First-principles data

crystal & space group & system & method & result \\
\hline
La2MgTe4 & I-42d & (110) surface, ending in half a plane of Mg over LaTe, from the bulk band edges & DFT-HSE06 & ionization potential 4.78 eV \\
Y$_{4}$PdAg$_{2}$Ga & R-3m & (0001) face, a half-occupied layer of Pd termination above Y & DFT-r2SCAN & electron work function 2.93 eV \\
rock-salt SrS & Fm-3m & Cr on Sr's site, in the growth that favours it most & r2SCAN+rVV10 with HSE06 band edges & defect formation energy at the valence band maximum (q = +3) 0.70 eV; defect formation energy at the valence band maximum (q = +1) -0.28 eV; defect formation energy at the valence band maximum (q = 0) 1.39 eV; defect formation energy at the valence band maximum (q = -1) 4.16 eV \\
Cu2InBS4 & I-4 & neutral S vacancy, S-rich & DFT-r2SCAN & formation energy 2.26 eV \\